Computed values

Q: What does SevenNet-l3i5 (machine-learned potential) give for BeMgO4Zn2 in I-42m, no. 121?
A: The formation energy from the elements is -2.03 eV atom⁻¹.

Task: estimate the HSE06 hybrid DFT result for Ga6ScY2 in P6/mmm, no. 191.
Answer: formation energy from the elements -0.69 eV atom⁻¹

Q: What does PET-OMat-S (machine-learned potential) give for Ca3Sb8Sr in Cm, no. 8?
A: The formation energy from the elements is -0.61 eV atom⁻¹.

Q: What does r2SCAN meta-GGA give for OsV in Pm-3m, no. 221?
A: The formation energy from the elements is -0.31 eV atom⁻¹.

Q: What does MS2 give for Ir2BiSbP2 in P21 (remark: doubtful: it includes the strain energy of another functional's geometry)?
A: The formation energy from the elements is -0.42 eV atom⁻¹.

Task: estimate the r²SCAN+SOC result for CsH2IS in Pmma, no. 51.
Answer: formation energy from the elements -0.85 eV atom⁻¹

Q: What does SevenNet-l3i5+D3(BJ) (machine-learned potential) give for BiO4Sc in P2/c, no. 13?
A: The formation energy from the elements is -2.03 eV atom⁻¹.

Q: What does HSE06 hybrid DFT give for GePtS2Se in C2/m, no. 12 (remark: doubtful: it includes the strain energy of another functional's geometry)?
A: The formation energy from the elements is -0.44 eV atom⁻¹.

Q: What does PET-OMat-S (machine-learned potential) give for Cd4HgSSe4 in R3m, no. 160?
A: The formation energy from the elements is -0.54 eV atom⁻¹.

Q: What does HSE06 hybrid DFT give for CuIn2Zr in P4/mmm, no. 123?
A: The formation energy from the elements is -0.29 eV atom⁻¹.

Task: estimate the r2SCAN meta-GGA result for CuHfZnZr in P4mm, no. 99.
Answer: formation energy from the elements -0.18 eV atom⁻¹

Q: What does PET-MAD-S 1.6 (machine-learned potential) give for Al2BaSe2Te2 in Cccm, no. 66?
A: The formation energy from the elements is -1.30 eV atom⁻¹.

Q: What does DFT (PBEsol) give for Ir4MgY in F-43m, no. 216?
A: The formation energy from the elements is -0.50 eV atom⁻¹.

Q: What does r2SCAN meta-GGA give for CrFe2Pd2 in I4/mmm, no. 139 (remark: doubtful)?
A: The formation energy from the elements is 0.06 eV atom⁻¹.

Q: What does OFR2 give for Ba2HfZrSi2O10 in P-1?
A: The formation energy from the elements is -3.23 eV atom⁻¹.

Task: estimate the HSE06 hybrid DFT result for BaIn3Pt in I4mm, no. 107.
Answer: formation energy from the elements -0.66 eV atom⁻¹

Task: estimate the DFT-LDA result for Cl2Cs2I2Sn in I4/mmm, no. 139.
Answer: formation energy from the elements -1.63 eV atom⁻¹

Q: What does r2SCAN meta-GGA give for Mn3PtC in P-4m2?
A: The formation energy from the elements is -0.37 eV atom⁻¹.

Q: What does BEEF-vdW give for SrRhSb in P63/mmc?
A: The formation energy from the elements is -0.70 eV atom⁻¹.

Task: estimate the DFT-LDA result for P3Si2Sn in P1, no. 1 (remark: doubtful: it includes the strain energy of another functional's geometry).
Answer: formation energy from the elements -0.04 eV atom⁻¹

Q: What does r²SCAN-L give for Li3S3TaTe in R3m, no. 160?
A: The formation energy from the elements is -1.19 eV atom⁻¹.

Q: What does r²SCAN+D3(BJ)+SOC give for AgGaSTe in Cc, no. 9?
A: The formation energy from the elements is -0.46 eV atom⁻¹.

Q: What does PET-OMAD-S (machine-learned potential) give for AgCuSb in F-43m?
A: The formation energy from the elements is 0.04 eV atom⁻¹.

Q: What does DFT-LDA give for COTi2 in P-3m1, no. 164?
A: The formation energy from the elements is -1.92 eV atom⁻¹.